Simulation summary

formula & system & functional & remark & result \\
\hline
CHCHCHCHCCH(ads) → CHCHCCHCCH(ads) + H(ads) on the Ir(100) surface & - & harmonic transition-state theory on RPBE//rev-vdW-DF2 & - & log10 of the rate constant of the forward reaction in s⁻¹ at 200 °C 6.9; log10 of the rate constant of the forward reaction in s⁻¹ at 300 °C 8.0; log10 of the rate constant of the forward reaction in s⁻¹ at 400 °C 8.8; log10(k$_{rev}$/s⁻¹) at 300 °C, per site at unit coverages 6.2 \\
RuO(OH)* → RuO$_2$* + H* on Al/Ru-terminated RuAl(110) & - & harmonic transition-state theory on RPBE//rev-vdW-DF2 & - & log10 of the rate constant of the forward reaction in s⁻¹ at 200 °C 5.2; log10 of the rate constant of the forward reaction in s⁻¹ at 300 °C 6.6; log10 of the rate constant of the forward reaction in s⁻¹ at 400 °C 7.6; log10(k$_{rev}$/s⁻¹) at 300 °C, per site at unit coverages 5.9 \\
the reaction Rh(acac)(cod)* → Rh(CH3C(O)CHC(CH2)O)(cod)* + H* on Rh(111) precovered with 23.5 B per nm² & 1.57 nm² cell, acac: acetylacetonate, cod: 1,5-cyclooctadiene & harmonic transition-state theory on optB88-vdW//rev-vdW-DF2 & the same calculation in rev-vdW-DF2 missed its lab check on clean surfaces' barriers; the surface itself rearranges; an adsorbed state may be short-lived; the layer has a lower arrangement that the search missed; the search may have missed a lower arrangement of the layer; may be too fast, as any rise to the separated fragments isn't counted & log10 of the rate constant of the forward reaction in s⁻¹ at 200 °C -0.5; log10 of the rate constant of the forward reaction in s⁻¹ at 300 °C 1.7; log10 of the rate constant of the forward reaction in s⁻¹ at 400 °C 3.3 \\
the reaction Mo(CH2CHCH2)Cp(CO)2* → Mo(CH2CHCH2)Cp(CO)* + CO* on Mo(111) & - & harmonic transition-state theory on rev-vdW-DF2 & this method missed its lab check on barriers & log10 of the rate constant of the forward reaction in s⁻¹ at 200 °C 8.6; log10 of the rate constant of the forward reaction in s⁻¹ at 300 °C 9.5; log10 of the rate constant of the forward reaction in s⁻¹ at 400 °C 10.1; common logarithm of the reaction probability per molecule striking the surface from the gas at 300 °C 0.0 \\
reaction Ru(CH3)Cp(CO)2* → Ru(cyclo[CCHCHCHCH])(CH3)(CO)2* + H* on Ru(0001) precovered with 1.9 (Cp) per nm² & 1.59 nm² cell & harmonic transition-state theory on r2SCAN+rVV10//rev-vdW-DF2 & the same calculation in rev-vdW-DF2 missed its lab check on clean surfaces' barriers; may be too fast, as any rise to the separated fragments isn't counted & log10 of the rate constant of the forward reaction in s⁻¹ at 200 °C 11.0; log10 of the rate constant of the forward reaction in s⁻¹ at 300 °C 11.3; log10 of the rate constant of the forward reaction in s⁻¹ at 400 °C 11.5; log10 of the reactive sticking probability at 300 °C, assuming no blocking by the layer 0.0 \\
reaction Cu(P(CH3)3)(acac)* + H* → Cu(P(CH3)3)* + Hacac* on Al/Cu-terminated θ-CuAl2(101) & Hacac: acetylacetone (enol), acac: acetylacetonate & harmonic transition-state theory on optB88-vdW//rev-vdW-DF2 & the same calculation in rev-vdW-DF2 missed its lab check on barriers; only an estimate, as no saddle converged & 200 °C forward rate constant per site at unit coverages, log10(k/s⁻¹) 4.0; 300 °C forward rate constant per site at unit coverages, log10(k/s⁻¹) 5.6; 400 °C forward rate constant per site at unit coverages, log10(k/s⁻¹) 6.6; log10(k$_{rev}$/s⁻¹) at 300 °C, per site at unit coverages 6.5 \\
reaction Co(CO)$_3$(NO)* → Co(CO)$_3$* + NO* on Si-terminated CoSi$_2$(111) precovered with 2.7 N(CH$_3$)$_2$ per nm² & 1.12 nm² cell & harmonic transition-state theory on rev-vdW-DF2 & this method missed its lab check on clean surfaces' barriers; DFT didn't follow the whole path; may be too fast, as any rise to the separated fragments isn't counted & log10 of the rate constant of the forward reaction in s⁻¹ at 200 °C 9.0; log10 of the rate constant of the forward reaction in s⁻¹ at 300 °C 9.4; log10 of the rate constant of the forward reaction in s⁻¹ at 400 °C 9.7 \\
reaction ZrCp2Cl2* + H* → ZrCp2Cl* + HCl* on Al-terminated D023-ZrAl3(110) & - & harmonic transition-state theory on r2SCAN+rVV10//rev-vdW-DF2 & the same calculation in rev-vdW-DF2 missed its lab check on barriers; the path's real top is probably higher; only an estimate, as no saddle converged & 200 °C forward rate constant per site at unit coverages, log10(k/s⁻¹) -5.7; 300 °C forward rate constant per site at unit coverages, log10(k/s⁻¹) -2.4; 400 °C forward rate constant per site at unit coverages, log10(k/s⁻¹) 0.0; log10(k$_{rev}$/s⁻¹) at 300 °C, per site at unit coverages 9.3 \\
elementary step *Al(N(CH$_3$)$_2$)F → *Al(N(CH$_3$)$_2$) + *F on the Al termination of NiAl(100) & - & harmonic transition-state theory on rev-vdW-DF2 & this method missed its lab check on barriers & log10 of the rate constant of the forward reaction in s⁻¹ at 200 °C 6.5; log10 of the rate constant of the forward reaction in s⁻¹ at 300 °C 7.5; log10 of the rate constant of the forward reaction in s⁻¹ at 400 °C 8.2; log10(k$_{rev}$/s⁻¹) at 300 °C, per site at unit coverages 7.6 \\
splitting of surface-bound SiBr$_3$Cl into surface-bound SiBr$_3$ and one chlorine adatom on the molybdenum/silicon-terminated (110) face of tetragonal MoSi$_2$ & - & harmonic transition-state theory on RPBE//rev-vdW-DF2 & the barrier may be too low, as DFT didn't follow the whole path & log10 of the rate constant of the forward reaction in s⁻¹ at 200 °C 8.7; log10 of the rate constant of the forward reaction in s⁻¹ at 300 °C 9.4; log10 of the rate constant of the forward reaction in s⁻¹ at 400 °C 9.8; log10(k$_{rev}$/s⁻¹) at 300 °C, per site at unit coverages 4.7; common logarithm of the reaction probability per molecule striking the surface from the gas at 300 °C -0.2 \\
cleavage of SiH$_3$Cl* into SiH$_3$* and Cl* on NiSi(111) with Ni/Si termination and 1.9 preadsorbed Cp per nm² & 1.54 nm² cell & harmonic transition-state theory on optB88-vdW//rev-vdW-DF2 & the same calculation in rev-vdW-DF2 missed its lab check on clean surfaces' barriers; an adsorbed state may be short-lived & log10 of the rate constant of the forward reaction in s⁻¹ at 200 °C 10.2; log10 of the rate constant of the forward reaction in s⁻¹ at 300 °C 10.6; log10 of the rate constant of the forward reaction in s⁻¹ at 400 °C 10.8 \\
splitting of surface-bound MoF$_6$ into adsorbed MoF$_5$ and one fluorine adatom on the silicon-terminated (110) face of Mo$_3$Si precovered with 7.4 chlorine atoms per square nanometer & 1.35 nm² cell & harmonic transition-state theory on rev-vdW-DF2 & this method missed its lab check on clean surfaces' barriers; the layer rearranges into a higher form than its reference, and a lower one may exist; may be too fast, as any rise to the separated fragments isn't counted & log10 of the rate constant of the forward reaction in s⁻¹ at 200 °C 10.7; log10 of the rate constant of the forward reaction in s⁻¹ at 300 °C 11.0; log10 of the rate constant of the forward reaction in s⁻¹ at 400 °C 11.2 \\
reaction Al(CH3CH(CH2)CH3)I2* → Al(CH3CH(CH2)CH3)I* + I* on Al/Cu-terminated η2-CuAl(001) (axes b < c < a) & - & harmonic transition-state theory on r2SCAN+rVV10//rev-vdW-DF2 & the same calculation in rev-vdW-DF2 missed its lab check on barriers; no saddle was found on the path & log10 of the rate constant of the forward reaction in s⁻¹ at 200 °C 8.5; log10 of the rate constant of the forward reaction in s⁻¹ at 300 °C 9.5; log10 of the rate constant of the forward reaction in s⁻¹ at 400 °C 10.2; log10(k$_{rev}$/s⁻¹) at 300 °C, per site at unit coverages 12.1; common logarithm of the reaction probability per molecule striking the surface from the gas at 300 °C 0.0 \\